DFT results

## orthorhombic Tl2VIBr5 (No. 44)
r2SCAN+U+rVV10 results
V spin moment magnitude (with SOC): 1.11 μ_B

## monoclinic YPuCl6 (No. 5)
r2SCAN+rVV10 results
Pu spin moment magnitude (with SOC): 4.54 μ_B
total spin magnetization with SOC: 4.85 μB per formula unit

## Cs2UOCl5 (I4mm)
r2SCAN+U results
U spin moment magnitude (with SOC): 0.73 μ_B
total spin magnetization with SOC: 0.94 μB per formula unit

## Fe2Am2O3Se2 (I4/mmm)
DFT (r2SCAN) results
Fe spin moment magnitude (with SOC): 3.31 μ_B
Am spin moment magnitude (with SOC): 5.26 μ_B
Se spin moment magnitude (with SOC): 0.19 μ_B
total spin magnetization with SOC: 3.69 μB per formula unit

## Ag2HfF7 (C2/c)
DFT (r2SCAN) results
Ag spin moment magnitude (with SOC): 0.31 μ_B
total spin magnetization with SOC: 0.98 μB per formula unit

## C15 GdPt2
DFT (r2SCAN) results
Gd spin moment magnitude (with SOC): 7.08 μ_B
total spin magnetization with SOC: 7.13 μB per formula unit

## rhombohedral Ba2UVO6 (No. 166)
r2SCAN+U results
U spin moment magnitude (with SOC): 0.87 μ_B
V spin moment magnitude (with SOC): 1.51 μ_B
total spin magnetization with SOC: 2.94 μB per formula unit

## BaBeNpS4 (P21/m)
DFT (r2SCAN) results
Np spin moment magnitude (with SOC): 2.76 μ_B
total spin magnetization with SOC: 2.86 μB per formula unit

## tetragonal CuSb2Xe4F20 (No. 82)
r2SCAN+rVV10 results
Cu spin moment magnitude (with SOC): 0.76 μ_B
total spin magnetization with SOC: 1.00 μB per formula unit

## orthorhombic Ta3MnRu4 (No. 47)
DFT (r2SCAN) results
Mn spin moment magnitude (with SOC): 3.95 μ_B

## rhombohedral Li7NpS6 (No. 146)
DFT (r2SCAN) results
Np spin moment magnitude (with SOC): 2.11 μ_B
total spin magnetization with SOC: 1.87 μB per formula unit

## Co5NiIr6 (Immm)
DFT (r2SCAN) results
Ni spin moment magnitude (with SOC): 0.56 μ_B